Computed values

We ran r²SCAN on NaCa2PbSe3Br [Pmmm, orthorhombic] and found that its density is 4.77 g/cm3, its decomposition energy (negative if stable) is 111 meV/atom and its cohesive energy is 3.79 eV per atom. When the (0001) La4Ti3O12 surface [R-3, rhombohedral] is calculated with r²SCAN, the surface energy σ is 0.92 J m⁻². When the (0001) surface of LaMg2Bi2 [P-3m1] is calculated with r²SCAN+rVV10, the work function Φ is 3.03 eV. We ran r²SCAN on the (11-22) AlB2-type CaSi2 surface [P6/mmm, hexagonal] and found that its work function Φ is 3.74 eV. We ran r²SCAN+rVV10 on the (010) surface of ZnCl2 [Ibam] and found that its surface energy σ is 0.11 J m⁻². We ran r²SCAN on TaSi [Pnma, orthorhombic] and found that its volume per atom is 15.1 Å^3/atom. We ran r²SCAN+rVV10 on BeHfSe2 [P6_3mc, hexagonal] and found that its volume per atom is 18.2 Å^3/atom. When Cu2BN [P-3m1, trigonal] is calculated with r²SCAN, from the Fermi surface, the ⟨ħω_p⟩ is 5.40 eV. We ran r²SCAN on the (121) surface of Yb2HfO4 [Pbam] (remark: may be polar) and found that its surface energy σ is 1.53 J m⁻². When LiTaWO6 [R3, rhombohedral] is calculated with r²SCAN, the G-modulus is 63 GPa and the modulus of elasticity in tension is 157 GPa. When TiFe6Co [I4/mmm, tetragonal] is calculated with r²SCAN, the density is 7.67 g/cm3, the decomposition energy (negative if stable) is 43 meV/atom, the cohesive energy is 4.78 eV per atom and the D(EF) is 0.41 per eV per atom. We ran time-dependent r²SCAN on Co2Al9 [P21/c] and found that its energy of the dominant peak in the electron energy-loss spectrum from time-dependent DFT is 16.9 eV. We ran r²SCAN's bands fitted to HSE06's (with spin-orbit coupling) on Cu2ZnGeTe4 [Pc, monoclinic] (temperature: 600, bands: hse06, carriers: holes, doping: 19) and found that its input bandgap (HSE06+SOC) is 0.60 eV. When D03-ordered Fe3Co is calculated with r²SCAN, the volume per atom is 11.4 Å^3/atom. When SiSeS [P21/c] is calculated with vdW-DF-cx, the net magnetic moment μ is 0.00 μB per atom. When Hf3Ti2TaN6 [P-6m2] is calculated with isotropic Eliashberg theory in r²SCAN, the superconducting critical temperature Tc from the isotropic Eliashberg equations is 11.9 K.